Simulation summary

1. α-quartz SiO2(0001) with 9.7 geminal silanols per nm², band of the O-H stretch of hydrogen-bonded OH bonded to Si (the higher in wavenumber of 2 such; 7 modes per cell), slab model with a cell area of 1.4 nm²: rev-vdW-DF2 average bond length for the stretching mode 0.988 Å
2. Si(111), with one H on each top Si atom, band of the antisymmetric C-H stretch of CH3 bonded to Si (6 modes per cell) at the reacting site after the step Si-H* + SiMe3(NMe2) → Si-SiMe3* + HNMe2, 1.2 nm² cell: rev-vdW-DF2 (remark: the product may have lower forms) average bond length for the stretching mode 1.102 Å